Simulation summary

At the PET-MAD-S 1.6 (machine-learned potential) level, CaLaLiSSe2 [#63] shows a lowest optical phonon frequency at Γ (imaginary shown as negative) of 55.04 cm-1. At the HSE06 level, TaVNi4 [Pmmn] shows a DOS near E_F (about ±0.4 eV) of 0.344 states/eV per atom. According to r2SCAN+rVV10, BaSrLaRuO6 [#216] (remark: not the ground state) has a m_e* of 0.78 m0. At the SOGGA level, Cu2AuAl [P4/mmm] (remark: without LO-TO splitting) shows a highest Γ-point phonon frequency of 293 cm-1. According to rVV10, C4H9N [#14] (+6.75% shear strain between [100] and [010]) has an E_strained − E_unstrained of 0.681 meV atom⁻¹ and a shear stress of 0.452 GPa. At the HSE06 level, Ag2ZnSiSe2Te2 [C2] shows a computed smallest valence-to-conduction band gap at the same k-point of 1.236 eV. At the r2SCAN+rVV10 level, TiCu2 [#63] (+1.5% uniaxial strain along [001]) shows a computed bandgap of 0.00 eV. At the PET-OMat-S (machine-learned potential) level, HfWSiGe [#11] (remark: doubtful: it relaxed to a cell whose proportions differ from the given one's by over 8%) shows a bulk elastic modulus of 154 GPa. At the PBEsol level, NbVIr10 [#12] shows a formation energy from the elements of -0.34 eV per atom. Experiment gives HfSi (Pnma) a formation enthalpy of -34 kcal/mol (298 K, listed as formation energy). According to MACE-MPA-0 (machine-learned potential), HfSi [#225] has a formation energy from the elements of -0.57 eV per atom. At the rev-vdW-DF2 level, Hf3SSe3Te2 [#8] (on the lattice of Pt3SSe3Te2) shows a DOS near E_F (about ±0.2 eV) of 0.164 states/eV per atom. At the r2SCAN+SOC level, KV2S2O [#123] shows a DOS near E_F (about ±0.4 eV) of 0.296 states/eV per atom, a highest spin moment of any atom of 1.985 μB and a largest orbital moment magnitude on any atom of 0.014 μB. According to PET-OMat-S (machine-learned potential), ZrScRu [Pmmm] has a bulk elastic modulus of 103 GPa. According to r2SCAN, La3Au3Al4Ga2 [#8] (+3.6% shear strain between [001] and [010]) has a mean nearest-neighbour distance of 2.731 angstrom, a shortest center-to-vertex distance in the Al coordination polyhedron of 2.570 angstrom and a longest Al–neighbour distance in the first coordination sphere of 2.901 angstrom. When Mg2SiO4 (forsterite, Pnma) is measured, the density is 3.22 g/cm³ (theoretical density). At the HSE06 level, Mg2SiO4 [#36] shows a lattice parameter along the a axis of 2.759 angstrom, a cell parameter along the b axis of 9.371 angstrom, a lattice parameter c of 9.353 angstrom, a ρ_calc of 3.865 g/cm3 and a mean nearest-neighbour distance of 1.843 angstrom. According to PET-OMat-S (machine-learned potential), Fe2Co3PdNi2 [Cmmm] (remark: without LO-TO splitting) has a highest Γ-point phonon frequency of 268 cm-1.